Within r2SCAN+rVV10, C28H16N10NiS4 in #82 is found to have a net spin moment of 0.03 Bohr magnetons per atom.

Ba2Sr4As3O2 in #139 was studied in r2SCAN+rVV10, where its ħω_p equals 1.48 eV, its RMS Fermi velocity equals 2.24 ×10⁵ m/s, its ρλ equals 54.4 ×10⁻¹⁶ Ω m², its smallest principal plasma frequency equals 0.41 eV, its highest plasma frequency ω_p in any direction equals 1.79 eV and its ρλ along the most favorable axis equals 37.3 ×10⁻¹⁶ Ω m².